Sr2Co2Ge2N [C2/m] was studied in r2SCAN, where its incompressibility equals 62 GPa.